First-principles data

At the CHGNet 0.3.0 (machine-learned potential) level, La$_2$FeO$_4$ (Fmmm, no. 69) shows a volume of 14.3 Å³ per atom.
According to MACE-MPA-0 (machine-learned potential), DyPtSb (I$\bar{4}$m2, no. 119) (at p = 6 GPa) has a volume of 22.7 Å³ per atom.